Computed values

Cu2ZnSiTeS3 [Cm, #8] / r²SCAN / absolute value of the nuclear quadrupole coupling constant of zinc 8.16 MHz / highest-frequency Zn NQR line 2.38 MHz / electric field gradient (EFG) Vzz at silicon nuclei -0.22 ×10²¹ V/m² / EFG asymmetry (Si) 0.61 / electric field gradient (EFG) Vzz at tellurium nuclei 40.6 ×10²¹ V/m² / EFG asymmetry (Te) 0.59
LaY2AlO [P4/mmm, #123] / r²SCAN / absolute value of the nuclear quadrupole coupling constant of oxygen 0.960 MHz / highest-frequency O NQR line 0.288 MHz
ThBiSb [P4/nmm, #129] / r²SCAN+rVV10 / absolute value of the nuclear quadrupole coupling constant of bismuth 697 MHz / highest-frequency Bi NQR line 116 MHz / electric field gradient (EFG) Vzz at antimony nuclei 8.83 ×10²¹ V/m² / EFG asymmetry (Sb) 0.00 / absolute value of the nuclear quadrupole coupling constant of antimony 116 MHz / highest-frequency Sb NQR line 34.8 MHz
AcAgOSe [P4/nmm] / r²SCAN / absolute value of the nuclear quadrupole coupling constant of oxygen 0.246 MHz / highest-frequency O NQR line 0.074 MHz / electric field gradient (EFG) Vzz at selenium nuclei 6.85 ×10²¹ V/m² / EFG asymmetry (Se) 0.00
Sc4Ru2GaSn [R-3m, #166] / r²SCAN / absolute value of the nuclear quadrupole coupling constant of gallium 0.491 MHz / highest-frequency Ga NQR line 0.246 MHz / electric field gradient (EFG) Vzz at tin nuclei 0.57 ×10²¹ V/m² / EFG asymmetry (Sn) 0.00
NaSr3PtO6 [R-3c, #167] / r²SCAN / absolute value of the nuclear quadrupole coupling constant of strontium 42.2 MHz / highest-frequency Sr NQR line 6.97 MHz / electric field gradient (EFG) Vzz at oxygen nuclei 11.2 ×10²¹ V/m² / EFG asymmetry (O) 0.15 / absolute value of the nuclear quadrupole coupling constant of oxygen 6.92 MHz / highest-frequency O NQR line 2.07 MHz
Cs2NaInBr4 [P2/m, #10] / r²SCAN+rVV10 / absolute value of the nuclear quadrupole coupling constant of indium 32.0 MHz / highest-frequency In NQR line 5.11 MHz
HfAs2 [I4/mcm, #140] / r²SCAN / absolute value of the nuclear quadrupole coupling constant of arsenic 128 MHz / highest-frequency As NQR line 66.9 MHz
Rb2TaPo3O12 [R-3m, #166] / r²SCAN / absolute value of the nuclear quadrupole coupling constant of tantalum 181 MHz / highest-frequency Ta NQR line 38.7 MHz / electric field gradient (EFG) Vzz at polonium nuclei -12.0 ×10²¹ V/m² / EFG asymmetry (Po) 0.51
Ti9Zn2Ga [P4/mmm, #123] / r²SCAN / absolute value of the nuclear quadrupole coupling constant of gallium 2.29 MHz / highest-frequency Ga NQR line 1.15 MHz
Mg4NiCu [P4/mcc, #124] / r²SCAN / absolute value of the nuclear quadrupole coupling constant of nickel 18.7 MHz / highest-frequency Ni NQR line 9.34 MHz / electric field gradient (EFG) Vzz at copper nuclei -3.89 ×10²¹ V/m² / EFG asymmetry (Cu) 0.00 / absolute value of the nuclear quadrupole coupling constant of copper 20.7 MHz / highest-frequency Cu NQR line 10.3 MHz
RbInI3 [P-1, #2] / r²SCAN+rVV10 / absolute value of the nuclear quadrupole coupling constant of indium 231 MHz / highest-frequency In NQR line 38.1 MHz
CuMn2O5 [C2/c] / r²SCAN+U / absolute value of the nuclear quadrupole coupling constant of manganese 9.48 MHz / highest-frequency Mn NQR line 2.80 MHz
KBiCdBr6 [P-31c, #163] / r²SCAN+rVV10 / absolute value of the nuclear quadrupole coupling constant of bromine 146 MHz / highest-frequency Br NQR line 78.2 MHz
CrFe2GaN [C2/m, #12] / r²SCAN / absolute value of the nuclear quadrupole coupling constant of nitrogen 0.829 MHz / highest-frequency N NQR line 0.668 MHz
RbTcO3 [P-1] / r²SCAN / absolute value of the nuclear quadrupole coupling constant of technetium 24.9 MHz / highest-frequency Tc NQR line 3.87 MHz